Computed values

When FeSbO4 (I41md) is calculated with r2SCAN+U, the net magnetic moment is 0.00 μB per atom.
When PaOF3 (Immm, orthorhombic) is calculated with r2SCAN+rVV10, the net magnetic moment is 0.00 μB per atom.
We ran r2SCAN+U on NaMnP2O7 (C2, monoclinic) and found that its net magnetic moment is 0.00 μB per atom.
When RbAlMoI7 (C2/m, monoclinic) is calculated with r2SCAN+rVV10, the net magnetic moment is 0.00 μB per atom.
We ran r²SCAN on YbAuBi (F-43m) and found that its net magnetic moment is 0.00 μB per atom.
We ran r2SCAN+rVV10 on TaMoTe4 (P-62m, hexagonal) and found that its net magnetic moment is 0.00 μB per atom.
When Sr2PCl (R-3m) is calculated with r²SCAN, the net magnetic moment is 0.00 μB per atom.
We ran r2SCAN+rVV10 on K2Be5C3N8 (Pmm2, orthorhombic) and found that its net magnetic moment is 0.00 μB per atom.
We ran r²SCAN on AgPd2F6 (P4_2/mnm, tetragonal) and found that its net magnetic moment is 0.11 μB per atom.
When K2CoMnS4 (C222, orthorhombic) is calculated with r²SCAN, the net magnetic moment is 0.00 μB per atom.
When PbPt2I6 (C2/m, monoclinic) is calculated with r2SCAN+rVV10, the net magnetic moment is 0.00 μB per atom.
When Li2NiO3 (C2/m, monoclinic) is calculated with r2SCAN+U, the net magnetic moment is 0.00 μB per atom.
We ran r²SCAN on KLa2V3O9 (C2/m, monoclinic) and found that its net magnetic moment is 0.00 μB per atom.
We ran r²SCAN on CsBaPoF (P4/nmm, tetragonal) and found that its net magnetic moment is 0.00 μB per atom.
We ran r²SCAN on Ba2AuP (P2_1/m, monoclinic) and found that its net magnetic moment is 0.00 μB per atom.
When Sr3Sc2O5I2 (I4/mmm) is calculated with r2SCAN+rVV10, the net magnetic moment is 0.00 μB per atom.